According to r²SCAN, Sr$_3$FeRu$_2$O$_9$ (strontium iron ruthenium oxide) in P4/mmm has a volumetric mass density of 6.09 g/cm³, a decomposition energy (negative if stable) of 29 meV atom⁻¹, a cohesive energy (E$_{coh}$) of 5.35 eV atom⁻¹ and a Fermi-level density of states of 0.15 per eV per atom.

According to vdW-DF3-opt2, LiGaS$_2$ (lithium gallium sulfide) in P-4m2 has a volumetric mass density of 2.97 g/cm³. As measured, LiGaS2 (Pna21) has a density of 2.94 g/cm³ (calculated X-ray density).

At the r²SCAN level, Fe11Co3Pd2 in Pm-3m shows a volumetric mass density of 8.54 g/cm³, a decomposition energy (negative if stable) of 72 meV atom⁻¹, a cohesive energy (E$_{coh}$) of 4.66 eV atom⁻¹ and a Fermi-level density of states of 0.44 per eV per atom.

At the r²SCAN level, Cu$_6$NiS$_7$ (copper nickel sulfide) in P3m1 shows a volumetric mass density of 4.67 g/cm³, a decomposition energy (negative if stable) of 28 meV atom⁻¹, a cohesive energy (E$_{coh}$) of 3.77 eV atom⁻¹ and a Fermi-level density of states of 0.63 per eV per atom.

At the r2SCAN+U level, ilmenite-type CoMnO$_3$ shows a volumetric mass density of 5.55 g/cm³.

According to r²SCAN, Li$_5$Nb$_3$O$_6$F$_2$ in Cm (spin-unpolarized) has a volumetric mass density of 4.31 g/cm³ and a cohesive energy (E$_{coh}$) of 5.55 eV atom⁻¹.

At the r²SCAN level, SrNi$_4$Sn$_2$ intermetallic in I4/mcm shows a volumetric mass density of 7.84 g/cm³, a decomposition energy (negative if stable) of 17 meV atom⁻¹, a cohesive energy (E$_{coh}$) of 4.13 eV atom⁻¹ and a Fermi-level density of states of 0.66 per eV per atom.

According to r²SCAN, BaHfP$_2$ (barium hafnium phosphide) in R-3m has a volumetric mass density of 6.38 g/cm³, a decomposition energy (negative if stable) of 14 meV atom⁻¹, a cohesive energy (E$_{coh}$) of 5.11 eV atom⁻¹ and a Fermi-level density of states of 0.12 per eV per atom.